Calculated properties

Calculations on a ferroelectric Pca2_1 Hf0.5Zr0.5O2(001) film sandwiched between Ta-terminated TaN(111) electrodes under short-circuit conditions (8 cation planes thick, ordered alloy, rock-salt TaN strained to fit the film, abrupt single-domain model, polarization counted from cubic fluorite, with 1/2 O removed for each outermost cation at its top interface) with PBEsol with a finer k-mesh on r²SCAN+rVV10 geometries (remark: not checked against measurements; an electrode reconstructed) yield a net energy change on reversing the polarization from down to up of 0.12 J/m2.